* reaction Ir(hfac)(CO)2(g) + 3 CH3OH(g) → Ir(s) + 3/2 C2H2(g) + 7 CO(g) + 2 H2(g) + 6 HF(g), hfac: hexafluoroacetylacetonate: r²SCAN+rVV10//rev-vdW-DF2 (remark: this method missed its lab check, putting depositions too far uphill) ΔE_el for the reaction 9.50 eV, reaction Gibbs energy at 200 °C with all gaseous species at partial pressures of 1 bar -0.56 eV, reaction Gibbs energy at 300 °C with all gaseous species at partial pressures of 1 bar -2.39 eV, reaction Gibbs energy at 400 °C with all gaseous species at partial pressures of 1 bar -4.22 eV
* reaction Co(CO)3(NO)(g) + Si2Cl6(g) + 4 H2(g) → CoSi2(s) + 3 CO(g) + 1/2 N2(g) + 6 HCl(g) + H2O(g): optB88-vdW//rev-vdW-DF2 (remark: this method missed its lab check, putting depositions too far uphill) ΔE_el for the reaction 3.88 eV, reaction Gibbs energy at 200 °C with all gaseous species at partial pressures of 1 bar 0.72 eV, reaction Gibbs energy at 300 °C with all gaseous species at partial pressures of 1 bar 0.07 eV, reaction Gibbs energy at 400 °C with all gaseous species at partial pressures of 1 bar -0.57 eV
* the reaction 13 AlH(CH3)2(g) + [NiCl2]2(g) → Ni2Al3(s) + 6 Al(CH3)3(g) + 4 Al(CH3)2Cl(g) + 13/2 H2(g): RPBE//rev-vdW-DF2 (remark: this method missed its lab check, putting depositions too far uphill) ΔE_el for the reaction -14.22 eV, reaction Gibbs energy at 200 °C with all gaseous species at partial pressures of 1 bar -13.84 eV, reaction Gibbs energy at 300 °C with all gaseous species at partial pressures of 1 bar -13.83 eV, reaction Gibbs energy at 400 °C with all gaseous species at partial pressures of 1 bar -13.81 eV
* reaction 5 MoO2Cl2(g) + 11/2 SiH3CH3(g) → Mo5Si3(s) + 5/2 SiCl4(g) + 11/2 CO(g) + 33/2 H2(g) + 9/4 O2(g): rev-vdW-DF2 (remark: this method missed its lab check, putting depositions too far uphill) ΔE_el for the reaction 15.69 eV, reaction Gibbs energy at 200 °C with all gaseous species at partial pressures of 1 bar 4.99 eV, reaction Gibbs energy at 300 °C with all gaseous species at partial pressures of 1 bar 3.18 eV, reaction Gibbs energy at 400 °C with all gaseous species at partial pressures of 1 bar 1.34 eV
* reaction NiCl2(g) + H2O(g) → Ni(s) + 1/2 O2(g) + 2 HCl(g): r²SCAN+rVV10//rev-vdW-DF2 (remark: this method missed its lab check, putting depositions too far uphill) ΔE_el for the reaction 1.41 eV, reaction Gibbs energy at 200 °C with all gaseous species at partial pressures of 1 bar 1.11 eV, reaction Gibbs energy at 300 °C with all gaseous species at partial pressures of 1 bar 1.09 eV, reaction Gibbs energy at 400 °C with all gaseous species at partial pressures of 1 bar 1.06 eV
* reaction 7 AlH3(N(CH3)3)(g) + ZrF4(g) → ZrAl3(s) + 4 AlH2F(g) + 7 N(CH3)3(g) + 13/2 H2(g): RPBE//rev-vdW-DF2 (remark: this method missed its lab check, putting depositions too far uphill) ΔE_el for the reaction 1.44 eV, reaction Gibbs energy at 200 °C with all gaseous species at partial pressures of 1 bar -5.01 eV, reaction Gibbs energy at 300 °C with all gaseous species at partial pressures of 1 bar -6.23 eV, reaction Gibbs energy at 400 °C with all gaseous species at partial pressures of 1 bar -7.45 eV
* gas-to-solid reaction Mo(N(CH₃)₂)4(g) + 2 SiH₃CH₃(g) → MoSi₂(s) + 4 CH₃NCH₂(g) + 4 H₂(g) + 2 CH₄(g): RPBE//rev-vdW-DF2 (remark: this method missed its lab check, putting depositions too far uphill) ΔE_el for the reaction 0.30 eV, reaction Gibbs energy at 200 °C with all gaseous species at partial pressures of 1 bar -4.68 eV, reaction Gibbs energy at 300 °C with all gaseous species at partial pressures of 1 bar -5.58 eV, reaction Gibbs energy at 400 °C with all gaseous species at partial pressures of 1 bar -6.49 eV
* reaction Ru(chd)(CO)3(g) + Al(C2H5)3(g) → RuAl(s) + chd(g) + 3 C2H4(g) + 3 CO(g) + 3/2 H2(g), chd: 1,3-cyclohexadiene: RPBE//rev-vdW-DF2 (remark: this method missed its lab check, putting depositions too far uphill) ΔE_el for the reaction 3.48 eV, reaction Gibbs energy at 200 °C with all gaseous species at partial pressures of 1 bar -1.36 eV, reaction Gibbs energy at 300 °C with all gaseous species at partial pressures of 1 bar -2.23 eV, reaction Gibbs energy at 400 °C with all gaseous species at partial pressures of 1 bar -3.10 eV